Calculated properties

According to SevenNet-0 (machine-learned potential), La2ScInO6 [P21/c] has a lowest optical phonon at the zone centre (negative if imaginary) of 72.81 cm⁻¹.
At the GGA-PBEsol level, CdHfAs$_{2}$O$_{8}$ [I-4m2] shows a lowest optical phonon at the zone centre (negative if imaginary) of 71.21 cm⁻¹ and a mean electronic relative permittivity of 4.122.
According to LDA, YSc$_{2}$AlN$_{4}$ [R3m] has a lowest optical phonon at the zone centre (negative if imaginary) of 125.5 cm⁻¹.
At the MACE-MPA-0+D3(BJ) (machine-learned potential) level, Zr$_{2}$SSe$_{3}$ [Cm] shows a lowest optical phonon at the zone centre (negative if imaginary) of 47.91 cm⁻¹.
According to PET-OMat-S (machine-learned potential), TiReFeCo [P4mm] has a lowest optical phonon at the zone centre (negative if imaginary) of 144.3 cm⁻¹.
At the GGA-PBEsol level, RuNiGe$_{2}$ [Pmn2$_{1}$] shows a lowest optical phonon at the zone centre (negative if imaginary) of 95.72 cm⁻¹.
According to PET-OMAD-S (machine-learned potential), TaMoC$_{2}$ [Imm2] has a lowest optical phonon at the zone centre (negative if imaginary) of 199.3 cm⁻¹.
At the MACE-MPA-0 (machine-learned potential) level, RuCoPtNi [P4mm] shows a lowest optical phonon at the zone centre (negative if imaginary) of 86.71 cm⁻¹.
At the PET-MAD-S 1.6 (machine-learned potential) level, Nb$_{2}$AsP [Imm2] shows a lowest optical phonon at the zone centre (negative if imaginary) of 157.4 cm⁻¹.
According to GGA-PBEsol, KCoMnAs$_{2}$ [I-4m2] has a lowest optical phonon at the zone centre (negative if imaginary) of 110.4 cm⁻¹.
At the PET-OMAD-S (machine-learned potential) level, Zn6SSe5 [Cm] shows a lowest optical phonon at the zone centre (negative if imaginary) of 54.26 cm⁻¹.
According to GGA-PBE, TaNb$_{3}$AsP$_{3}$ [Cm] has a lowest optical phonon at the zone centre (negative if imaginary) of 132.6 cm⁻¹.
At the MACE-MPA-0 (machine-learned potential) level, TiTaSiGe [Pmmn] shows a lowest optical phonon at the zone centre (negative if imaginary) of -41.20 cm⁻¹.
According to SevenNet-l3i5 (machine-learned potential), Ga$_{3}$Al$_{2}$P$_{4}$As [Imm2] has a lowest optical phonon at the zone centre (negative if imaginary) of 78.53 cm⁻¹.
According to GGA-PBEsol, AgAl$_{6}$ [R-3] has a lowest optical phonon at the zone centre (negative if imaginary) of 100.2 cm⁻¹.
According to PET-OMat-S (machine-learned potential), CoAg [P63/mmc] has a lowest optical phonon at the zone centre (negative if imaginary) of 55.47 cm⁻¹.